[r2SCAN] CoAl3O6 (Ia-3): volume = 9 Å³/atom
[PBEsol] SrAgSi (P-6m2): volume = 24 Å³/atom
[r2SCAN+rVV10] Zr5Mo11TcSbO48 (Cm): volume = 15 Å³/atom
[r2SCAN+rVV10] Zn5In4Ga4S17 (I-4, No. 82): volume = 22 Å³/atom
[r2SCAN] Ba2Pd3PtTl2In2 (Pm, No. 6): volume = 25 Å³/atom
[r2SCAN+rVV10] Sc18Sn4N17 (P-3m1, No. 164): volume = 13 Å³/atom
[r2SCAN+rVV10] PbSn3(SO4)4F8 (P1): volume = 12 Å³/atom
[r2SCAN] Ti2MnFe (Fm-3m, No. 225): volume = 14 Å³/atom
[r2SCAN] Hf4TaIr2Cu3Al2Sn3 (C2, No. 5): volume = 19 Å³/atom
[HSE06] LaV3O9 (P21/m, No. 11): volume = 13 Å³/atom
[r2SCAN+rVV10] BeGa2Se4 (Pmn21, No. 31): volume = 22 Å³/atom
[HSE06] TiAs2O5 (P21/c, No. 14): volume = 21 Å³/atom